First-principles data

When Y2CoAl8 (P4/mmm) (wavelength: 633, thickness: 10) is calculated with r2SCAN, the b* is 1, the CIELAB chroma C*_ab is 1, the fraction of incident solar radiation absorbed by a flat surface is 43 %, the visible light transmission (VLT) at 10 nm film thickness is 17 %, the bandwidth of hyperbolic dispersion is 0.00 eV and the variation of reflectance R with polarisation at 633 nm is 4 points.
When the orthorhombic Cu₂ZnIn₂S₅ (011) surface (C222, #21) is calculated with r2SCAN+rVV10, the surface energy is 0.67 J/m2.
When columbite-type MgNb₂O₆ is calculated with r2SCAN, the lattice thermal conductivity along the a axis at 600 K from the Boltzmann transport equation with r2SCAN is 2.92 W m-1 K-1, the b-axis lattice thermal conductivity at 600 K from the Boltzmann transport equation with r2SCAN is 2.72 W m-1 K-1, the c-axis lattice thermal conductivity at 600 K from the Boltzmann transport equation with r2SCAN is 4.34 W m-1 K-1, the MFP below which phonons contribute 50% of κ_lat at 600 K (r²SCAN, BTE) is 15.1 nm, the lattice contribution to the thermal conductivity at 600 K (directional average, single isotope per element, r2SCAN + BTE) is 3.34 W m-1 K-1 and the Γ_4ph/Γ_total of heat-carrying phonons at 600 K (r2SCAN, BTE) is 6.7 %.
When cubic TbSb (Fm-3m, #225) is calculated with r2SCAN (remark: 4f moments left out), the magnetic moment per atom is 0.00 Bohr magnetons per atom.
We ran HSE06 on BaSm2O4 (Pnma) and found that its κ_L along the highest-κ_L direction (BTE, HSE06, 300 K) is 5.75 W m-1 K-1.
We ran vdW-DF3-opt2 on trigonal HfTe₂ (P-3m1, #164) and found that its crystallographic density D_x is 8.11 g/cm^3, its formation energy with respect to competing phases is -89 meV per atom and its electronic DOS g(E_F) is 0.29 per eV per atom.
We ran r2SCAN on the hexagonal ScMn₆Sn₆ (0001) surface (P6/mmm, #191) and found that its surface energy is 0.80 J/m2.
When CuSi2P3 (Cc) is calculated with r2SCAN+rVV10, the rigidity modulus is 66 GPa and the elastic modulus (E) is 165 GPa.